Calculated properties

Pt(111)/w-Al0.67Sc0.33N(0001)/Pt(111) capacitor in short circuit, 8 cation planes thick, ordered alloy with zigzag chains of the rarer cation, fcc Pt strained to fit the film, abrupt single-domain model, with Mo in place of the metal of the electrode's first plane at its top interface, polarized toward the top interface, planes counted from the interface that the polarization points away from
functional: r2SCAN+rVV10
remark: not checked against measurements; an electrode reconstructed
cation ⟨q_Bader⟩ in cation layer 1: 2.23 e
cation ⟨q_Bader⟩ in cation layer 2: 2.23 e
cation ⟨q_Bader⟩ in cation layer 3: 2.23 e
cation ⟨q_Bader⟩ in cation layer 4: 2.23 e
cation ⟨q_Bader⟩ in cation layer 5: 2.23 e
cation ⟨q_Bader⟩ in cation layer 6: 2.23 e